r2SCAN+U+rVV10 run on Mn₂O₃ (Fdd2) finished: density ρ = 5.25 g cm⁻³; vs observed: Mn2O3 (Ia-3): density 4.82 g/cm³ (specific gravity)
r²SCAN run on CsScHfO₄ (P1̄) finished: density ρ = 5.57 g cm⁻³, energy relative to the most stable decomposition products = -7 meV/atom, atomisation energy per atom = 6.56 eV/atom
r2SCAN+U run on Fe4O5 (C2/m) finished: density ρ = 5.17 g cm⁻³, energy relative to the most stable decomposition products = 47 meV/atom
r2SCAN+rVV10 run on PaO₂I (Cmcm) finished: density ρ = 6.87 g cm⁻³, energy relative to the most stable decomposition products = -54 meV/atom, atomisation energy per atom = 6.61 eV/atom